Calculated properties

LaCr6S8 (R-3), Se substituting for S (3-fold site), 1 in 16
functional: hybrid DFT (HSE06)
near-Fermi-level density of states (DOS, window half-width ≈ 0.4 eV): 0.270 states/eV per atom

BaMg2S3 (Immm), Se substituting for S (6-fold site), 1 in 27
functional: evGW0@r²SCAN
calculated largest eigenvalue gap in the neighborhood of the Fermi level: 3.478 eV
calculated electronic gap between occupied and empty levels: 3.478 eV